Calculated properties

Task: estimate the transition-state theory on rev-vdW-DF2//r²SCAN+rVV10 (no better than guessing on published processes) result for the initial uptake of Mo(CO)6 with no inhibitor on bare Mo(110) versus amorphous Si2N2O with 1.7 NH2, 3.4 OH and 3.4 NH per nm² (precursor at 10 Pa) (remark: this method missed its lab check on sticking probabilities; first steps on ideal surfaces, not a film's selectivity; one patch of a glass that a learned potential made; the slab has a lower form; this approach missed its lab check on selectivity; uptake on Mo(110) may be too high).
Answer: log10 of the uptake selectivity for Mo(110) over Si$_2$N$_2$O (ratio of rates) at 150 °C 13.3, log10 of the uptake selectivity for Mo(110) over Si$_2$N$_2$O (ratio of rates) at 250 °C 11.5 and log10 of the uptake selectivity for Mo(110) over Si$_2$N$_2$O (ratio of rates) at 350 °C 10.3